Crystal  Space group  Case  Functional  Energy of substitution [eV]
TiTaC2  P4mm, tetragonal  niobium atom occupying a tantalum lattice site (NbTa) (site 1 of 3), 1 in 12  DFT-r2SCAN  0.17
L10 NiPt  P4/mmm  Mo substituting for Ni, 1 in 16  MACE-MPA-0 (machine-learned potential)  -0.84